Calculated properties

Co$_2$Pt$_7$ [Fmmm]
functional: MACE-MPA-0 (machine-learned potential)
atomic volume: 14.8 Å3/atom